Simulation summary

dicobalt hexacarbonyl tert-butylacetylene adsorbed on bare GaN(10-10), associative (non-dissociative) adsorption at 0.55 nm⁻²
functional: RPBE-D3//r²SCAN+rVV10
remark: not checked against measurements; at best metastable, as a reacted form is lower in r2SCAN+rVV10
binding energy to the surface (negative if bound): -3.20 eV

the gas-phase ion-pair formation e⁻ + V(O)Et3 → VEt3⁺ (rearranged) + O⁻ + e⁻
functional: ωB97M-V//ωB97X-D3(BJ)
remark: not checked against measurements
thermochemical threshold E_th(0 K): 11.10 eV

thermal ALD of ScSi on Sc/Si-terminated ScSi(010) (axes c < a < b) from Sc(Me-amd)Cp2, then SiH3N(CH3)2, doses: 10 Pa for 2 s then 100 Pa for 10 s, with 5 s purges, Me-amd: N,N'-dimethylacetamidinate
functional: a mean-field microkinetic model on rev-vdW-DF2 (worse than guessing on published processes)
remark: this model missed its lab check; the model has no silicide that is richer in Si; the precursor already loosens a ligand as it lands; the model has no sink for the precursor's carbon, so any that stays limits growth; no growth of ScSi, with solid SiC favoured; that may be false, as this functional puts deposition too far uphill
net per-cycle Sc growth at 300 °C: 0.00 atoms/nm²
net per-cycle Sc growth at 400 °C: 0.00 atoms/nm²

the reactant complex of the gas-phase protolysis RuCl2(CO)3 + CH3OH → Ru(CH3O)Cl(CO)3 + HCl, singlet
functional: ωB97X-D3(BJ)
entropy with respect to the infinitely separated reactants (298 K, 1 bar): -168.9 J/(mol K)
net Hirshfeld charge on the first reactant moiety: -0.16 e

the gas-phase protolysis GeH4 + H2O2 → GeH3OOH + H2
functional: transition-state theory with Eckart tunneling on ωB97M-V//ωB97X-D3(BJ)
remark: this method missed its lab check on rates
log10(k_∞/cm³ molecule⁻¹ s⁻¹) at 100 °C: -37.1
log10(k_∞/cm³ molecule⁻¹ s⁻¹) at 200 °C: -32.0
log10(k_∞/cm³ molecule⁻¹ s⁻¹) at 300 °C: -28.5
log10(k_∞/cm³ molecule⁻¹ s⁻¹) at 400 °C: -26.1

4H-SiC (P63mc), Be on Si's site next to interstitial O, in its lowest form at each charge
functional: HSE06 hybrid DFT
remark: not checked against measurements
formation enthalpy change ΔH_f of the defect (q = -1, E_F = E_VBM) at -1.5% hydrostatic volumetric strain: 179 meV
formation enthalpy change ΔH_f of the defect (q = -1, E_F = E_VBM) at +1.5% hydrostatic volumetric strain: -178 meV
ΔE_form (+2% biaxial strain, (001) plane, q = -1, E_F at VBM): -530 meV
strain-induced shift in formation energy for the lowest-energy defect orientation, uniaxial stress along [100], -1% strain, q = -1, E_F = E_VBM: -59 meV
strain-induced shift in formation energy for the lowest-energy defect orientation, uniaxial stress along [100], +1% strain, q = -1, E_F = E_VBM: -158 meV

titanium silicocarbide (#194), neutral V_Si defect, μ_Si taken from the elemental phase
functional: r²SCAN+rVV10 on rescaled r²SCAN geometries
remark: not checked against measurements
energy of formation: 2.2 eV

silicon, In_Si-Co_i complex, charge 0, spin 1, about C3v symmetry, nucleus: Si with 4 Si at 2.34 to 2.37 Å, 4.53 Å from the atom with the most spin, mean of 6 alike
functional: DD-PBE0 on HSE06 geometries
N↑ − N↓ in the atom's Voronoi cell: 0.012 electrons

gaseous NtBu, name: tert-butylnitrene
functional: binary-encounter-Bethe (BEB) theory on G0W0 levels//ωB97X-D3(BJ)
remark: not checked against measurements
total electron-impact ionization cross section Q_ion(12 eV): 0.158 Å²
total electron-impact ionization cross section Q_ion(15 eV): 1.13 Å²
total electron-impact ionization cross section Q_ion(20 eV): 4.05 Å²
total electron-impact ionization cross section Q_ion(30 eV): 8.46 Å²
total electron-impact ionization cross section Q_ion(50 eV): 12.2 Å²
total electron-impact ionization cross section Q_ion(70 eV): 13.1 Å²

hydroxylated α-Al2O3 (0001) facet with bridge-bonded OH at a surface concentration of 15.3/nm², C atom (in a molecule with no bond to the surface; bonded to O and 3 C; one of 4 alike) of intact adsorbed Hf(OtBu)4, θ = 0.73 nm⁻²
functional: HSE06 ΔSCF on r²SCAN+rVV10 geometries
remark: not checked against measurements
core-level C 1s binding-energy shift (relative to C bonded to O and 3 C in gaseous Hf(OtBu)4): -0.65 eV

SiCl4 on the Ni-terminated (100) surface of δ-Ni2Si (axes b < a < c) bearing 5.7 CO species per nm², 1.05 nm² surface supercell
functional: rev-vdW-DF2
remark: this method missed its lab check on clean surfaces
ΔE_ads (negative for stable adsorption): -0.50 eV

gas-phase ligand exchange Rh(EtCp)(CO)2 + AlCl3 → RhCl(CO)2 + Al(EtCp)Cl2
functional: ωB97X-D3(BJ)
ΔS_TS (298 K, 1 bar, singlet, step 2 of 2, vs. separated reactants): -195.2 J/(mol K)
vibrational zero-point term in H(TS) − H(separated reactants) for elementary step 2 of 2 along the singlet route: 1.0 kJ/mol

non-crystalline In–Ga–Zn oxide with [In]:[Ga]:[Zn] = 10:1:1, In atom (bonded to 5 O; 3.47 Å from the defect) at an O vacancy (charge 0; the missing O was bonded to 2 Ga and 1 Zn; nearest metals Ga at 1.5 Å, Ga at 1.7 Å, Zn at 2.1 Å, Ga at 3.2 Å and In at 3.5 Å)
functional: r2SCAN meta-GGA
remark: such values missed their lab check, which had only other elements; a learned potential made the glass; it may ionize in a larger cell
¹¹⁵In quadrupolar coupling constant C_Q: -247 MHz
EFG tensor asymmetry: 0.37

Ge(111) with a full top-site H termination (one H per top Ge atom) after adsorbing 9.6 H per nm², reaction H(g) → H(surface), surface unit cell of 1.25 nm²
functional: rev-vdW-DF2//r²SCAN+rVV10
remark: r2SCAN+rVV10 missed its lab check on metals; a rebuilt layer, which a real surface needn't reach
average reaction energy from zero to this coverage: -2.20 eV

elementary step Zr(CH3C(CH2)CH3)I3* → ZrI3* + CH3C(CH2)CH3* on Al-terminated D0_23 ZrAl3(110)
functional: RPBE//rev-vdW-DF2
remark: only an estimate, as no saddle converged
barrier height from the adsorbed reactant to the transition state: 0.47 eV

Zn–Te bond scission in Zn(OH)(H2O)2-TeH, a molecular model of ZnTe, via acidic hydrolysis with H3O⁺ in water, microsolvated by 3 additional H2O, c(etchant) = 1 mol/L, bond hydrolysis
functional: ωB97M-V/SMD//B3LYP-D4
remark: this method missed its lab check; includes the metal's uptake of water; the metal may hold too few waters
electronic complexation energy (reactant complex minus separated reactants): -127.6 kJ/mol
transition-state electronic energy for Zn–Te bond cleavage relative to separated reactants: -81.4 kJ/mol
electronic energy of the post-reaction complex with respect to the separated reactants: -94.7 kJ/mol

niobium metal (#229), freestanding 1.54-nm-diameter nanowire oriented along the [110] direction, 48 atoms per unit cell
functional: RPBE on rescaled r²SCAN geometries
remark: this method missed its lab check on elements' work functions
electron work function: 3.62 eV

interstitial H at the (101) twin boundary in monoclinic HfO2, most stable site, charge +1, one solute atom per 0.82 nm²
functional: r2SCAN meta-GGA
remark: no finite-size charge correction
nearest O neighbour distance from the H solute: 0.98 angstrom
Bader charge of the H solute: 0.58 e
Voronoi volume V_V of solute H: 9.1 Å³

HfN (Fm-3m), Sn on Hf's site
functional: RPBE on r²SCAN geometries
remark: not checked against measurements
solution energy of Sn relative to bulk Sn and bulk Hf: 6.10 eV

adsorbed SiH2Cl2 on bare Ag(111), associative (non-dissociative) adsorption at 0.87 nm⁻²
functional: r²SCAN+rVV10
minimum non-bonding separation of adsorbate Cl from surface Ag: 3.19 angstrom
largest Si-H bond length change, adsorbed minus free molecule: 0.010 angstrom
largest Si-Cl bond length change, adsorbed minus free molecule: 0.007 angstrom

adsorbate-free Ir(111), N atom (in C2H5N; bonded to 2 C, and to 2 Ir of the surface) of the adsorbed product of the step NMe2* → MeN=CH2* + H* (earlier: NMe2 is adsorbed alone), θ = 0.98 nm⁻²
functional: PBEsol ΔSCF on r²SCAN+rVV10 geometries
remark: its lab check passed, but had no case like this; the product may have lower forms
N 1s core-level binding energy relative to E_F (calibrated against one experimental peak): 398.79 eV

(01-12) surface of α-AlF3 at its hexacoordinate site, ligand transfer F* + TiCl4 → Cl* + TiFCl3, which hands Cl to a top Al atom (originally bonded to 6 F; already with 1 Cl in place of as many F), surface unit cell of 1.92 nm²
functional: r²SCAN+rVV10
remark: the ligand ends on another atom
ΔE_ZPE for the reaction, from isolated reactants to isolated products: -0.01 eV

(101) surface of α-cristobalite SiO2 with 4.9 Q³ silanols per nm², reaction O-WF4(OH)* + H2O → O-WF3(OH)2* + HF (co-reactant's ligand exchange; following O-H* + WF6 → O-WF5* + HF and then O-WF5* + H2O → O-WF4(OH)* + HF; the grafted W is bonded to one O of the surface), 1.63 nm² surface cell
functional: r²SCAN+rVV10
Δμ_z per cell (z outward, surface after the step minus surface before, any gaseous product removed): 0.09 e Å

N on O's site with added H near the interface of amorphous Al2O3 on amorphous InGa3Zn2O8, 0.2 Å into the amorphous InGa3Zn2O8 from interface 1
functional: TASK
remark: one site in one model; a metastable level in HSE06; the glass itself may hold the carrier; the passivant doesn't stay bonded at the defect; its depth differs with its charge; the same calculation in HSE06 missed its lab check
defect level (+1/0) above E_V of a-InGa3Zn2O8: 0.03 eV

wurtzite BeO (P63mc), interstitial Cr
functional: r²SCAN with HSE06 band edges
remark: a lower state may be missing; less sure for a partly filled d or f shell; a charge may not be stable; an unsure finite-size correction; the carriers may be the host's own; the host's gap may be too narrow
(4+/3+) CTL above the VBM: 0.25 eV
(4+/3+) CTL below the CBM: 9.31 eV

hafnium orthosilicate (#141), F_O-V_O complex, charge 0, spin 1/2, about Cs symmetry, nucleus: O with 1 Si at 1.69 Å and 2 Hf at 2.11 to 2.25 Å, 1.69 Å from the atom with the most spin, mean of 2 alike
functional: HSE06 hybrid DFT
remark: this charge is never the stable one
¹⁷O principal hyperfine coupling constant (smallest in magnitude): 0.17 MHz
¹⁷O A-tensor eigenvalue of intermediate magnitude: 0.79 MHz
¹⁷O principal hyperfine coupling constant (largest in magnitude): -10.0 MHz
core contribution to the ¹⁷O Fermi contact term: 2.32 MHz

reaction 2 MoOCl4(g) + 2 SiH3CH3(g) → MoSi2(s) + MoO2Cl2(g) + 3 Cl2(g) + 3 H2(g) + 2 CH3(g)
functional: r²SCAN+rVV10//rev-vdW-DF2
remark: this method missed its lab check, putting depositions too far uphill
electronic reaction energy ΔE_r: 9.15 eV
Gibbs free energy of reaction at 200 °C and 1 bar partial pressure of each gas: 5.83 eV
Gibbs free energy of reaction at 300 °C and 1 bar partial pressure of each gas: 5.22 eV
Gibbs free energy of reaction at 400 °C and 1 bar partial pressure of each gas: 4.61 eV

amorphous In-Zn oxide (In:Zn = 5:1), O atom (bonded to 4 In at 2.10 to 2.41 Å), defect-free, quenched sample 7
functional: r²SCAN with semicore states
remark: such values missed their lab check; a learned potential made the glass; the sign means little, as η is near 1
¹⁷O NMR quadrupolar coupling parameter C_Q: 3.15 MHz

In2SeTe2 quintuple layer of α-In2Se3 type (Te-In-Te-In-Se from the top), AbCaB form (two octahedral metals, centred middle anion) strained to the polar lattice, vs. polar form with the bottom metal fourfold
functional: DFT-LDA
remark: not checked against measurements; rough, as the gap is nearly or fully closed; the gap closes away from the polar form, so it's sensitive to the k-mesh
energy relative to the polar phase: -6.65 meV per 5-atom cell

Pt segregant at the coincidence interface between Mo(110) and β-Si3N4(0001), 1 solute per 1.05 nm², 15:2 surface unit cell match, twist angle 19.5°, Si3N4 strain 3.6% and 1.5%
functional: DFT (PBEsol)
remark: the same calculation in r2SCAN missed its lab check; an idealized interface, with no sites tried inside the Si3N4; the fracture surfaces are metastable; the parted face has a broken bond, near which the guest sits; includes a transfer of charge that parted faces wouldn't have
change in ideal work of separation per segregant atom, Rice-Wang thermodynamic model, segregant on the Si3N4 fracture surface (negative if embrittling): 0.98 eV

C dangling bond (backed by three Si, a C adatom over a second-layer C) with added H near the interface of nitrided SiO2 on the polar faces of 4H-SiC, 0.4 Å inside the nitrided a-SiO2 layer from interface 1, the (0001) Si face of 4H-SiC
functional: HSE06 hybrid DFT
remark: one site in one model; a lower structure may be missing; the defect moves or rebonds away from this site; this method missed its lab check
thermodynamic charge-state transition energy (+1/0) measured from the valence band top of 4H-SiC: 0.20 eV

bare MgO(100) surface, N atom (bonded to 2 C and Zr, and to Mg of the surface; N-C 1.46 Å, N-Zr 2.17 Å, N-surface Mg 2.29 Å; one of 2 alike) of intact adsorbed Zr(NMe2)4, θ = 0.71 nm⁻²
functional: r²SCAN ΔSCF on r²SCAN+rVV10 geometries
remark: not checked against measurements
binding-energy shift of the N 1s photoelectron peak relative to the N site bonded to 2 C and Zr in the gas-phase TDMAZ precursor: -0.51 eV
initial-state component of the N 1s chemical shift with respect to nitrogen bonded to 2 C and one Zr in gaseous tetrakis(dimethylamino)zirconium: 0.19 eV
ΔE_FS(N 1s) relative to N bonded to 2 C and Zr in gaseous Zr(NMe2)4: -0.70 eV